Task: estimate the SevenNet-0 (machine-learned potential) result for Ge5Si8C (R3m).
Answer: average volume per atom 20.0 Å³ per atom